gaseous Sc(vinyl)Cl2⁺, doublet, rearranged, cation of: dichloro(vinyl)scandium by ωB97X-D3(BJ) => shortest Sc-C distance 2.382 Å, shortest Sc-Cl distance 2.209 Å
gaseous ScCp2(CF3) by PBE0-D3(BJ) => shortest Sc-C distance (centre to ligand) 2.247 Å, longest Sc-C distance (centre to ligand) 2.472 Å, intrinsic atomic orbital charge on the central Sc 1.25 e, Bader charge on the central Sc 1.84 e
gaseous ScCp2Br by PBE0-D3(BJ) => shortest Sc-C distance (centre to ligand) 2.449 Å, longest Sc-C distance (centre to ligand) 2.468 Å, Sc-Br distance (centre to ligand) 2.529 Å, intrinsic atomic orbital charge on the central Sc 1.26 e, Bader charge on the central Sc 1.83 e
gaseous ScCp, name: (cyclopentadienyl)scandium by ωB97X-D3(BJ) => shortest Sc-C distance (center to ligand) 2.401 Å, longest Sc-C distance (center to ligand) 2.482 Å